When PtSnSe (Pca2_1, No. 29) (at 300 K) is calculated with DFT (r2SCAN), the frequency at which the normalised accumulated lattice thermal conductivity for 100 nm crystallites reaches 50% is 59 cm^-1 and the frequency at which the normalised accumulated lattice thermal conductivity for 100 nm crystallites reaches 90% is 110 cm^-1.
When Na2MgSn (P6_3/mmc, No. 194) (at 300 K) is calculated with DFT (r2SCAN), the frequency at which the normalised accumulated lattice thermal conductivity for 100 nm crystallites reaches 50% is 59 cm^-1 and the frequency at which the normalised accumulated lattice thermal conductivity for 100 nm crystallites reaches 90% is 120 cm^-1.